HSE06 predicts that a sheet of Mo<sub>3</sub>S<sub>5</sub>Te has a calculated direct gap E<sub>g</sub>,dir of 2.193 eV.

PBE predicts that Ga<sub>2</sub>Al<sub>5</sub>P<sub>2</sub>As<sub>5</sub> (space group R3m) (-3% uniaxial strain along [1-100]) has a calculated direct gap E<sub>g</sub>,dir of 1.054 eV.